Calculated properties

N_i migration in molybdenum phosphide (space group P-6m2) was studied in DFT (r2SCAN) (remark: not checked against measurements), where its E_m (3D diffusion, without ZPE) equals 2.48 eV and its ZPE-corrected migration barrier for 3D diffusion equals 2.43 eV.
C diffusion along the Σ13 (31-40)[0001] symmetric tilt grain boundary in hcp Ru was studied in DFT-PBEsol (remark: the same calculation in r2SCAN missed its lab check), where its relative energy of substitutional C, referenced to the most stable C state there equals 1.06 eV and its interstitial C energy relative to the most stable C site there equals 0.00 eV.
the gas-phase dissociation AlCl2(OtBu) → AlCl(OtBu) + Cl was studied in CCSD(T)//ωB97X-D3(BJ) (remark: not checked against measurements), where its BDE at 0 K equals 5.05 eV.
indium(III) arsenide (space group F-43m) (stretched along [111] with all other stress components relaxed to a constant 8 GPa hydrostatic pressure, stress and strain in excess of their hydrostatic values) was studied in DFT (r2SCAN), where its dilatation at 1% applied strain in tension equals 0.4 %, its dilatation at 2.5% applied strain in tension equals 0.9 %, its dilatation at 5% applied strain in tension equals 1.9 %, its dilatation at 7.5% applied strain in tension equals 2.9 %, its dilatation at 10% applied strain in tension equals 4.0 % and its dilatation at 12.5% applied strain in tension equals 5.2 %.
Within PBEsol (partly with r2SCAN force constants) + T-matrix, Hf replacing Ga (HfGa) in 3C-gallium(III) phosphide (charge state +1) (remark: not checked against measurements; the defect's scattering is probably a little low; a charged defect's resonance can depend on the cell's size; from a small supercell, whose images affect the defect strongly) is found to have a lowest resonant phonon-scattering frequency, sharp or broad, from the scattering phase shifts of 1.9 THz.
Be diffusion via vacancies in vanadium mononitride (space group P-6m2) (substitutional on the N site, paired with V_N) was studied in RPBE on r2SCAN geometries (remark: the same calculation in r2SCAN missed its lab check; a structure wasn't relaxed in its final electronic state), where its diffusion activation energy at constant vacancy concentration equals 1.84 eV.
Within DFT (r2SCAN), Mn replacing In (MnIn) in cubic indium sesquioxide (In sublattice position coordinated by 6 O atoms, mean separation 2.19 Å, total spin magnetization 3 μB (charge state +1), 4 μB (charge state 0), metastable state of the +1 defect) (remark: from an extrapolated curve; such barriers missed their lab check, and real ones can be far lower) is found to have a classical e⁻ capture barrier (CCD curve crossing, q_initial = +1) of 0.20 eV and a non-radiative electron-capture barrier by Marcus theory, starting from charge state +1 of 0.18 eV.
a P4mm PbTiO3(001) ferroelectric capacitor with RuO2-terminated SrRuO3(001) top and bottom electrodes in short circuit (17 cation layers, PbO-terminated, cubic perovskite SrRuO3 electrodes clamped to the film's in-plane lattice, abrupt interfaces, single-domain state, La-terminated top interface (all outermost film cations replaced), downward polarization, planes counted from the top interface (the one P points away from)) was studied in r2SCAN+rVV10 (remark: not checked against measurements), where its local density of states at the Fermi energy in cation plane 1 equals 0.10 per eV per cation, its local density of states at the Fermi energy in cation plane 2 equals 0.0089 per eV per cation, its local density of states at the Fermi energy in cation plane 3 equals 0.00069 per eV per cation, its local density of states at the Fermi energy in cation plane 4 equals 0.00014 per eV per cation, its local density of states at the Fermi energy in cation plane 5 equals 1.3e-05 per eV per cation and its local density of states at the Fermi energy in cation plane 6 equals 5.9e-06 per eV per cation.
Within DFT (r2SCAN), substitutional N adjacent to substitutional C (NGe–CGe) in diamond-cubic germanium (space group Fd-3m) (total magnetic moment 1 μB for q = -2 and 0 μB for q = -3) (remark: it has rearranged away from the named sites; one charge is never the lowest (negative U); depends on the cell's size; one charge would lose its carrier to a band) is found to have a ΔQ (-2/-3) of 1.98 amu^½ Å and a maximum displacement of any atom between the q = -2 and q = -3 geometries of 0.09 Å.
Within transition-state theory on rev-vdW-DF2 on r2SCAN+rVV10 geometries, one Ar atom in amorphous HfAl2O5 (remark: not checked against measurements; a learned potential made the glass; uncertain by an order of magnitude or more; a real film may be far more permeable; in some cells the top is approximate, as no saddle converged, or one of the path's saddles is unconfirmed, so the barrier may be too low, or a lower path may be missing) is found to have a log10 of the permeability coefficient in mol/(m·s·Pa) at infinite dilution and 25 °C, median over 5 simulation cells of -105.0, a log10 of the permeability coefficient in mol/(m·s·Pa) at infinite dilution and 200 °C, median over 5 simulation cells of -71.5 and a log10 of the permeability coefficient in mol/(m·s·Pa) at infinite dilution and 400 °C, median over 5 simulation cells of -54.6.
Interstitial C next to interstitial O in 4H-SiC (space group P63mc) (4H polytype, charge -1, Cs symmetry, local vibrational mode: the highest of 5 found about its light atoms, mainly a stretch of C-C) was studied in DFT (r2SCAN), where its squared amplitude of the mode's normalized mass-weighted eigenvector on one C atom 1.41 Å from the defect's C equals 0.64, its proportion of the vibrational mode's kinetic energy localised on the carbon of the defect equals 0.33, its fraction of the mode's kinetic energy on a nearby Si atom equals 0.02 and its tilt of the defect C atom's oscillation direction away from the c-axis equals 71 deg.
the loss of one O atom from adsorbed MoO2I2 to the Mo(321) surface, leaving MoOI2* and O*, at a NH precoverage of 12.6 per nm² (slab area 1.11 × 10⁻¹⁴ cm² per cell) was studied in rev-vdW-DF2 (remark: this method missed its lab check on clean surfaces' barriers; it may split as it lands; the barrier may be too high, as the path starts above the reactants' lowest state; the layer rearranges into a higher form than its reference, and a lower one may exist), where its reaction barrier measured from the adsorbed reactant equals 1.04 eV.
The band of the Si-O stretch of OH bonded to Si (mixed with the motion of the slab's own bonds; the higher in wavenumber of 2 such; 2 modes per cell) at the reacting site before the step O-HfCl3* + MeNH2 → O-HfCl2(NHMe)* + HCl (earlier: HfCl4 binds at O-H and loses Cl as HCl) on OH-terminated α-cristobalite SiO2(101) with 4.9 single Si-OH groups per nm² (computational cell 1.6 nm² in area) was studied in DFT-PBEsol (remark: not checked against measurements; rough, from few k-points), where its in-plane infrared intensity I_x + I_y per cell equals 170 km/mol.
aqueous-phase scission of the tungsten–oxygen bond in WO2(OH)-OWO2OH (a molecular model for WO3) by the H2PO4⁻ ion (extra explicit waters: 3, etchant: 1 M, path: new group binds to the metal first) was studied in ωB97M-V/SMD//B3LYP-D4 (remark: this method missed its lab check; the metal has fewer neighbors than in many solids, so may react far more easily than its film; the metal may hold too few waters; ωB97M-V's barriers on metals are below measured ones; forms with a further bridge, which can be much lower, were left out), where its largest free energy barrier at 25 °C measured from the reactants or any preceding minimum equals 36.6 kJ/mol and its base-10 logarithm of the per-bond Eyring rate in s⁻¹ at 25 °C and an etchant concentration of 1 mol L⁻¹ equals 6.4.
Within r2SCAN ΔSCF on HSE06 geometries, an O atom (bonded to 1 Al at 1.77 Å, 1 Ga at 1.88 Å and 1 Zn at 1.99 Å; bonded to the added Al; 1.5 Å into the amorphous InGa3Zn2O8 from the interface) at Al on Ga's site (charge 0; 2.1 Å into the amorphous InGa3Zn2O8 from the interface) in a stack of a-Al2O3 on a-InGa3Zn2O8 (remark: atoms' shifts narrowly missed their lab check; one small model of the interface) is found to have a ΔBE(O 1s) vs. the interior mean of defect-free amorphous InGa3Zn2O8 of -0.35 eV.
B on the N site adjacent to Al replacing B (BN–AlB) in hexagonal boron nitride (at the measured lattice, charge +1, spin 1/2, about Cs symmetry, nucleus: Al with 3 N at 1.77 to 1.99 Å, part of the defect, 2.19 Å from the atom with the most spin) was studied in DD-PBE0 on HSE06 geometries (remark: the isotropic part lacks core polarization), where its isotropic ²⁷Al HFCC equals 161 MHz and its axial part b of the aluminum-27 hyperfine interaction (A∥ = A_iso + 2b) equals 17.0 MHz.